Compound; Symmetry; System; Functional; Remark; Minimum eigenvalue of ΔPij = Pij(saddle) − ⟨Pij(ground state)⟩, averaged over orientations, P being the elastic dipole tensor (positive for expansion) [eV]; ΔP2 (ΔP1 ≤ ΔP2 ≤ ΔP3), principal values of the saddle-point elastic dipole minus the orientation-averaged ground-state dipole, positive = expansive [eV]; Largest eigenvalue of ΔPij = Pij(saddle) − ⟨Pij(ground state)⟩ averaged over orientations (positive for lattice expansion) [eV]
HfO2; Pca21; Ti migration by the vacancy mechanism, path: the lowest for long-range travel along one line, on Hf's site, paired with a vacancy of Hf, charge -4; r2SCAN meta-GGA; "a rival form or path lies close; not checked against measurements"; -13.9; -11.4; 7.8
monoclinic ZrO2; P21/c; C migration by the vacancy mechanism, path: the lowest for long-range travel along one line, on O's site, paired with a vacancy of O, charge 0; HSE06 hybrid DFT; not checked against measurements; -13.3; 14.8; 19.6
4H-SiC; P63mc; Ge migration by the vacancy mechanism, path: the lowest for long-range travel within one plane, on Si's site, paired with a vacancy of Si, charge -2; DFT (PBEsol); "a rival form or path lies close; the pair may not be bound; the supercell may bias an open shell's anisotropy; not checked against measurements"; -15.3; -1.6; 11.2
beta-silicon nitride; -; Au_i migration, path: the lowest for long-range travel along one line, charge -1; DFT (PBEsol); not checked against measurements; -1.5; 0.0; 0.0